Computed values

Crystal	Space group	Theory	Calculated bandgap [eV]
Mg2RuH4	Cmcm	HSE06	1.63